Computed values

Task: estimate the ωB97M-V//ωB97X-D3(BJ) result for loss of neutral InCl₂ from InCl₂(NiPr₂)⁺ in the gas phase, leaving rearranged NiPr₂⁺ (remark: not checked against measurements; the ion is at best metastable).
Answer: D(0 K) -0.54 eV

Q: What does ωB97M-V//ωB97X-D3(BJ) give for the gas-phase dissociation V(NtBu)I3⁻ → V(NtBu)I2⁻ + I (remark: not checked against measurements; far from the other functionals; the double hybrid and the other functionals disagree)?
A: The D(0 K) is 2.53 eV.